Compound, Symmetry, Case, Theory, Remark, Result
SrCuMnTe3, "P2_1/m, no. 11", -, DFT (PBEsol), -, net magnetic moment μ 0.7 μB/atom
In3AlP2Sb2, "Amm2, no. 38", "S atom occupying a P lattice site (SP), 12.5% S", hybrid DFT (HSE06), -, calculated maximum gap around the Fermi energy 0.358 eV; calculated highest occupied to lowest unoccupied eigenvalue gap 0.000 eV
BaCaMnCoO5, "I4/mmm, no. 139", -, N12, doubtful: it includes the strain energy of another functional's geometry, ΔH_f -2.0 eV atom⁻¹
Ba3NiO4, R-3c, "N substituting for O (next to 6 Ba), 1 in 16", DFT (r2SCAN), doubtful, substitution energy E_sub 5.4 eV
RbSr2BiO5, "Immm, no. 71", "F atom occupying an O lattice site (FO) (6-fold site), 1 in 20", DFT (r2SCAN), -, substitution energy E_sub -0.7 eV
Mg9LaY2, R-3m, "Sr substituting for La, 1 in 4", r²SCAN+SOC, doubtful: it includes the strain energy of another functional's geometry, substitution energy E_sub 0.2 eV
UPtAu4, "F-43m, no. 216", -, DFT (PBEsol), -, volume per atom 18 Å³ per atom
Ti4RhBi2, C2/c, -, r²SCAN+SOC, "doubtful: the average over energy may be far from the value at the Fermi level itself, and can even change the other way", density of states N(E) averaged over approximately E_F ± 0.4 eV 0.922 states/eV per atom
Ti3Mo, Fm-3m, -, DFT (PBEsol), -, calculated bandgap energy 0.0 eV
ordered Sc0.5Al0.5N, "R3m, no. 160", "S atom occupying a N lattice site (SN) (next to 4 Sc), 1 in 16", hybrid DFT (HSE06), -, substitution energy E_sub 1.6 eV
HgSb2, "I4_1/amd, no. 141", -, r²SCAN+SOC, doubtful, density of states N(E) averaged over approximately E_F ± 0.2 eV 0.356 states/eV per atom
CuAgCr2Sn2Se8, "Imm2, no. 44", -, DFT (PBEsol), -, net magnetic moment μ 0.4 μB/atom
magnesium scandium selenide, "P-42m, no. 111", -, DFT (PBEsol), -, G_VRH 8.81 GPa; VRH-averaged elastic modulus E 23.80 GPa; elastic tensor component C11 33.44 GPa; elastic tensor component C12 24.59 GPa; elastic tensor component C13 22.57 GPa; elastic tensor component C33 32.68 GPa
Mo2SSe3, -, "Te substituting for Se (site 2 of 3) in a sheet, 1 in 18", optB88-vdW, doubtful, E_vac − E_VBM 5.8 eV
ordered Mg0.5Hg0.5Se, "Pna2_1, no. 33", "(100) slab, 7.4 Å film", DFT (PBEsol), -, E_vac − E_CBM 4.4 eV
In4Al4P7As, "Pm, no. 6", "Ga atom occupying an In lattice site (GaIn) (site 3 of 4), 1 in 8", DD-r²SCANH+SOC, -, calculated maximum gap around the Fermi energy 2.131 eV; calculated highest occupied to lowest unoccupied eigenvalue gap 2.131 eV
Pt3TeS4Se, R3, -, HSE06+D3, -, volume per atom 20 Å³ per atom
ZrTa2N, "P4/nmm, no. 129", "O atom occupying a N lattice site (ON), 1 in 8", MACE-MPA-0 (machine-learned potential), -, substitution energy E_sub -1.3 eV
La3Rh2CuIn3, "P-62m, no. 189", "(10-10) slab, 19.5 Å film", PET-OMAD-S (machine-learned potential), -, surface energy γ 1.0 J/m2
tantalum diselenide, "R-3m, no. 166", -, HSEsol, -, density of states N(E) averaged over approximately E_F ± 0.2 eV 0.453 states/eV per atom; mean Fermi velocity ⟨v_F⟩ 5.957 10⁵ m/s
TiMnCoGa, "F-43m, no. 216", -, DFT (r2SCAN), doubtful, density of states N(E) averaged over approximately E_F ± 0.4 eV 0.750 states/eV per atom; spin polarization near the Fermi level -34.72 %; highest spin moment of any atom 3.629 μ_B
AuCu2, "P6_3/mmc, no. 194", "neutral C interstitial (C_i), 36-atom cell", hybrid DFT (HSE06), -, density of states N(E) averaged over approximately E_F ± 0.4 eV 0.236 states/eV per atom
ScGa2N3, "Cmc2_1, no. 36", -, hybrid DFT (HSE06), -, calculated E_g^dir 3.717 eV
CdSc2In, "C2/m, no. 12", -, DFT (PBEsol), -, Debye temperature from elastic wave velocities 279.2 K
Cd4AsSe2I, "I-4, no. 82", -, DFT (r2SCAN), -, electron effective mass 0.09 m0
Mg3La4Ag, "P4/mmm, no. 123", "neutral N interstitial (N_i), 32-atom cell", hybrid DFT (HSE06), -, density of states N(E) averaged over approximately E_F ± 0.4 eV 0.744 states/eV per atom
Tl2PbHfS4, "C2/c, no. 15", "neutral Hf on the Pb site (HfPb), 32-atom cell", hybrid DFT (HSE06), "doubtful: the moment doesn't fit the electron count, so bands are partly filled on this k-mesh", calculated maximum gap around the Fermi energy 1.016 eV; calculated highest occupied to lowest unoccupied eigenvalue gap 0.000 eV; total magnetization of the cell 1 μ_B; highest spin moment of any atom 0.298 μ_B
CrFe2Al, "P4/mmm, no. 123", "(110) slab, 3.9 Å film", DFT (PBEsol), doubtful, net magnetic moment μ 0.4 μB/atom
Si5C3, "P3m1, no. 156", "neutral C on the Si site (CSi) (site 5 of 5), 32-atom cell", DFT-LDA, -, density of states N(E) averaged over approximately E_F ± 0.4 eV 0.152 states/eV per atom
Mg2YAu, "Cmcm, no. 63", "(001) slab, 12.0 Å film", DFT (r2SCAN), -, surface energy γ 1.0 J/m2
α-RuP4, P21/c, "(010) surface, 7.0 Å film", DFT (r2SCAN), -, E_vac − E_CBM 5.1 eV
InCrS3, "Cmc2_1, no. 36", "nanosheet, 2 layers", LDA+U, -, highest spin moment of any atom 3.167 μ_B